solid Sc(C11H20NO2)3 (C11H20NO2 has SMILES COCCN=C(C)C=C([O-])C(C)(C)C), molecular crystal, space group P-1, 2 formula units per primitive cell, hypothetical packing copied from the Er analogue; rev-vdW-DF2 (remark: this method missed its lab check on differences between like compounds; this functional's sublimation energies depend on the pseudopotentials); static sublimation energy (no vibrations): 180.8 kJ/mol; sublimation enthalpy at 298 K (estimated as the static energy minus 2RT): 175.8 kJ/mol; energy to separate the crystal into unrelaxed molecules: 203.5 kJ/mol; energy change of a free molecule on relaxing from its shape in the crystal: -22.7 kJ/mol
adsorbate-free GaN(11-20), reaction C3H8(g) → CH(CH3)2* + H* (dissociative adsorption; CH(CH3)2 goes to the Ga atom and H to the N atom) at two bonded surface atoms (bare Ga and bare N), 1.14 nm² cell; HSE06-D3(BJ)//r²SCAN+rVV10 (remark: its k-points omit Γ, so the gap may be too wide); theoretical gap of the thin slab with its surface states (before the step): 3.94 eV; highest occupied level of the slab (before the step, relative to vacuum): -6.65 eV; lowest unoccupied level of the slab (before the step, relative to vacuum): -2.70 eV; theoretical gap of the thin slab with its surface states (at the transition state): 3.53 eV; theoretical gap of the thin slab with its surface states (with the products adsorbed): 3.39 eV
gaseous Si(OMe)3(OEt), name: ethoxytrimethoxysilane; binary-encounter-Bethe (BEB) theory on G0W0 levels//ωB97X-D3(BJ) (remark: this method missed its lab check); peak total electron-impact ionization cross section: 24.4 Å²
Zn-substituted InAlP2 (P-4m2, 3.12% of Al atoms replaced, dopant density 3.4×10²⁰ cm⁻³), ordered alloy, periodic array of neutral dopants, at the undoped r2SCAN lattice, no spin-orbit coupling; LAK on r²SCAN geometries (remark: the same calculation in HSE06 missed its lab check); optical effective mass along c (undoped host with as many holes in rigid bands): 0.749 m_e; optical effective mass perpendicular to c (undoped host with as many holes in rigid bands): 0.591 m_e